DFT results

rhombohedral barium titanium oxide (R3m, #160), Cr_Ti center, 25% Cr doping | SCAN+rVV10 | total magnetization of the cell: 2 μB | max. atomic spin moment m_s: 1.903 μB
trigonal ThPtAl (P31m, #157), Vac_Th^0 center, supercell size: 54 atoms | DFT-r2SCAN | near-Fermi-level density of states (DOS, window half-width ≈ 0.4 eV): 0.485 states/eV per atom
ordered Hg0.5Zn0.5S, (11-20)-cut slab, slab thickness of about 8 Å, indexed in the ordered cell, S atoms nearest the surface replaced with Se | HSEsol | ionisation energy: 6.36 eV
ordered AlTe0.5Se0.5, two-dimensional (2D) nanosheet | WC | ionisation energy: 5.27 eV
tetragonal CdSnWO6 (P42nm, #102), Vac_O^0 center (4-fold site), supercell size: 36 atoms | DFT-HSE06 | calculated max. energy gap near E_F: 2.462 eV | calculated HOMO-LUMO gap: 2.462 eV
trigonal Si11C (P3m1, #156), As_Si center (site 4 of 11), 9.09% As doping | BEEF-vdW | near-Fermi-level density of states (DOS, window half-width ≈ 0.4 eV): 0.266 states/eV per atom
HfAgZn (P-62m), neutral Ag vacancy (next to 2 Ag, 6 Hf and 3 Zn), 27-atom cell, from the pure elements | DFT-PBEsol | formation enthalpy: 1.58 eV
Mg3HgS4 (Cmmm), P substituting for S (next to 2 Hg and 4 Mg), 1 in 16 | DFT-r2SCAN (remark: doubtful: the moment doesn't fit the electron count, so bands are partly filled on this k-mesh) | calculated max. energy gap near E_F: 0.516 eV | calculated HOMO-LUMO gap: 0.000 eV